aqueous cleavage of the Si-O bond of SiF3-OPO(OH)2 (a cluster model of phosphosilicate glass) by F⁻, 3 further explicit waters, etchant at 1 mol/L, associative path; ωB97M-V/SMD//B3LYP-D4 (remark: this method missed its lab check); electronic energy of the reactant complex relative to the separated reactants -96.9 kJ/mol; electronic energy of the first intermediate relative to the separated reactants (adduct) -128.7 kJ/mol; electronic energy of the second transition state relative to the separated reactants (H transfer) -100.7 kJ/mol; electronic energy of the second intermediate relative to the separated reactants (adduct) -137.5 kJ/mol; electronic energy of the third transition state relative to the separated reactants (Si-F forms and H transfer) -122.4 kJ/mol; electronic energy of the third intermediate relative to the separated reactants (adduct) -156.4 kJ/mol
aqueous reaction between the HF2⁻ anion and Ge(OH)3-H that breaks the Ge–H bond, 3 further explicit waters, etchant at 1 mol/L, associative path; ωB97M-V/SMD//B3LYP-D4 (remark: this method missed its lab check); electronic energy of the reactant complex relative to the separated reactants -53.5 kJ/mol; electronic energy of the first transition state relative to the separated reactants (Ge-F forms) -24.7 kJ/mol; electronic energy of the intermediate relative to the separated reactants (adduct) -37.5 kJ/mol; electronic energy of the second transition state relative to the separated reactants (Ge-H breaks and H transfer) 51.9 kJ/mol; electronic energy of the product complex relative to the separated reactants -76.8 kJ/mol